Calculated properties

Sc2GeSb2Te7 (space group P-3m1), +2% biaxial strain in the (0001) plane, other dimensions held | B3PW91 | calculated VBM–CBM gap: 1.4 eV
PtCoO2 (space group R-3m) | vdW-DF-cx | ⟨v_F⟩: 5.381 10⁵ m/s